First-principles data

When La2InSn2 [No. 127] is calculated with DFT (r2SCAN), the reflectance at 450 nm is 52 %, the reflectance at 550 nm is 52 %, the reflectance at 633 nm is 53 % and the reflectance at 650 nm is 53 %. When ScRuPtZn [No. 47] is calculated with DFT (r2SCAN), the reflectance at 450 nm is 52 %, the reflectance at 550 nm is 55 %, the reflectance at 633 nm is 51 % and the reflectance at 650 nm is 50 %. When ErAl2Ge2 [No. 164] is calculated with DFT (r2SCAN), the reflectance at 450 nm is 45 %, the reflectance at 550 nm is 44 %, the reflectance at 633 nm is 45 % and the reflectance at 650 nm is 45 %. We ran DFT (r2SCAN) on Pd6InSb [No. 123] and found that its reflectance at 450 nm is 63 %, its reflectance at 550 nm is 66 %, its reflectance at 633 nm is 67 % and its reflectance at 650 nm is 67 %. When Ta4Nb3Mo4 [No. 12] is calculated with DFT (r2SCAN), the reflectance at 450 nm is 56 %, the reflectance at 550 nm is 59 %, the reflectance at 633 nm is 60 % and the reflectance at 650 nm is 60 %. We ran r²SCAN+rVV10 on PdZr2Te4 [C2/m] and found that its reflectance at 450 nm is 35 %, its reflectance at 550 nm is 40 %, its reflectance at 633 nm is 41 % and its reflectance at 650 nm is 41 %. When ordered SrIn0.5Al1.5 [No. 8] is calculated with DFT (r2SCAN), the reflectance at 450 nm is 60 %, the reflectance at 550 nm is 62 %, the reflectance at 633 nm is 57 % and the reflectance at 650 nm is 56 %. We ran DFT (r2SCAN) on Mg2RhGa6 [P-3m1] and found that its reflectance at 450 nm is 61 %, its reflectance at 550 nm is 65 %, its reflectance at 633 nm is 64 % and its reflectance at 650 nm is 65 %. We ran DFT (r2SCAN) on HfNi2Cu [I4/mmm] and found that its reflectance at 450 nm is 55 %, its reflectance at 550 nm is 55 %, its reflectance at 633 nm is 54 % and its reflectance at 650 nm is 54 %. We ran DFT (r2SCAN) on Pt2PdIn [No. 123] and found that its reflectance at 450 nm is 61 %, its reflectance at 550 nm is 63 %, its reflectance at 633 nm is 65 % and its reflectance at 650 nm is 65 %. We ran DFT (r2SCAN) on V5Ru2Rh [No. 139] and found that its reflectance at 450 nm is 61 %, its reflectance at 550 nm is 62 %, its reflectance at 633 nm is 63 % and its reflectance at 650 nm is 64 %. We ran DFT (r2SCAN) on V2WMo3 [Cmmm] and found that its reflectance at 450 nm is 57 %, its reflectance at 550 nm is 58 %, its reflectance at 633 nm is 59 % and its reflectance at 650 nm is 60 %. We ran DFT (r2SCAN) on Fe5Ir [Cmmm] and found that its reflectance at 450 nm is 51 %, its reflectance at 550 nm is 56 %, its reflectance at 633 nm is 58 % and its reflectance at 650 nm is 58 %. When CaRh2Ge2 [No. 139] is calculated with DFT (r2SCAN), the reflectance at 450 nm is 40 %, the reflectance at 550 nm is 45 %, the reflectance at 633 nm is 51 % and the reflectance at 650 nm is 51 %. We ran DFT (r2SCAN) on Ag12Zn3In [No. 123] and found that its reflectance at 450 nm is 78 %, its reflectance at 550 nm is 83 %, its reflectance at 633 nm is 84 % and its reflectance at 650 nm is 85 %. When Ca4Ag2Sn [No. 166] is calculated with DFT (r2SCAN), the reflectance at 450 nm is 50 %, the reflectance at 550 nm is 63 %, the reflectance at 633 nm is 61 % and the reflectance at 650 nm is 60 %. We ran DFT (r2SCAN) on Y4Rh7Ge6 [Im-3m] and found that its reflectance at 450 nm is 45 %, its reflectance at 550 nm is 55 %, its reflectance at 633 nm is 56 % and its reflectance at 650 nm is 56 %. We ran DFT (r2SCAN) on Yb7Co4InGe12 [P4/m] and found that its reflectance at 450 nm is 48 %, its reflectance at 550 nm is 46 %, its reflectance at 633 nm is 45 % and its reflectance at 650 nm is 45 %. When Zr2RhIr [Cmcm] is calculated with DFT (r2SCAN), the reflectance at 450 nm is 47 %, the reflectance at 550 nm is 51 %, the reflectance at 633 nm is 53 % and the reflectance at 650 nm is 54 %. When SrZnP [No. 62] is calculated with DFT (r2SCAN), the reflectance at 450 nm is 36 %, the reflectance at 550 nm is 27 %, the reflectance at 633 nm is 24 % and the reflectance at 650 nm is 24 %. We ran DFT (r2SCAN) on La3Y2Ir2 [C2/m] and found that its reflectance at 450 nm is 44 %, its reflectance at 550 nm is 50 %, its reflectance at 633 nm is 54 % and its reflectance at 650 nm is 56 %. When YMnPt6 [P4/mmm] is calculated with DFT (r2SCAN), the reflectance at 450 nm is 62 %, the reflectance at 550 nm is 57 %, the reflectance at 633 nm is 54 % and the reflectance at 650 nm is 54 %. When Y4CSe3 [No. 139] is calculated with DFT (r2SCAN), the reflectance at 450 nm is 21 %, the reflectance at 550 nm is 22 %, the reflectance at 633 nm is 18 % and the reflectance at 650 nm is 15 %. We ran DFT (r2SCAN) on Au3In2Sb [No. 63] and found that its reflectance at 450 nm is 72 %, its reflectance at 550 nm is 76 %, its reflectance at 633 nm is 77 % and its reflectance at 650 nm is 77 %. When Chevrel-phase SmMo6Se8 is calculated with DFT (r2SCAN), the reflectance at 450 nm is 43 %, the reflectance at 550 nm is 43 %, the reflectance at 633 nm is 44 % and the reflectance at 650 nm is 44 %. When Ca2Ir4Ge3Sb [No. 115] is calculated with DFT (r2SCAN), the reflectance at 450 nm is 45 %, the reflectance at 550 nm is 55 %, the reflectance at 633 nm is 60 % and the reflectance at 650 nm is 61 %. We ran DFT (r2SCAN) on Mg5Pt6In [No. 71] and found that its reflectance at 450 nm is 57 %, its reflectance at 550 nm is 57 %, its reflectance at 633 nm is 60 % and its reflectance at 650 nm is 61 %. When Ca5Rh2Ag2 [No. 64] is calculated with DFT (r2SCAN), the reflectance at 450 nm is 51 %, the reflectance at 550 nm is 51 %, the reflectance at 633 nm is 55 % and the reflectance at 650 nm is 55 %. We ran DFT (r2SCAN) on Ba2Ag4Sn5 [No. 71] and found that its reflectance at 450 nm is 58 %, its reflectance at 550 nm is 60 %, its reflectance at 633 nm is 61 % and its reflectance at 650 nm is 62 %. We ran DFT (r2SCAN) on MoMn2 [Fd-3m] and found that its reflectance at 450 nm is 58 %, its reflectance at 550 nm is 58 %, its reflectance at 633 nm is 59 % and its reflectance at 650 nm is 59 %. When Ba5AcS6 [No. 12] is calculated with r²SCAN+rVV10, the reflectance at 450 nm is 14 %, the reflectance at 550 nm is 11 %, the reflectance at 633 nm is 8 % and the reflectance at 650 nm is 8 %. We ran DFT (r2SCAN) on ScPd2Sb [No. 139] and found that its reflectance at 450 nm is 50 %, its reflectance at 550 nm is 55 %, its reflectance at 633 nm is 57 % and its reflectance at 650 nm is 57 %.